Crystal & Symmetry & Case & Method & Total energy per atom referenced to zero strain [meV atom⁻¹] & ⟨σ$_{∥}$⟩ (tension positive) [GPa] \\
\hline
Cd$_{2}$S$_{2}$SeZn & P3m1 & +2.25% biaxial strain in the (0001) plane, other dimensions held & SevenNet-0 (machine-learned potential) & 8.390 & 2.237 \\